Computed values

[DD-PBE0 on HSE06 geometries] baddeleyite-type hafnia, defect pair of interstitial O and Nb at the Hf position, charge 0, spin 1/2, about C1 symmetry, nucleus: Hf with 8 O at 2.06 to 2.34 Å, 2.11 Å from the atom with the most spin (remark: this charge is never the stable one): net spin on the atom (in its Voronoi cell) = -0.015 electrons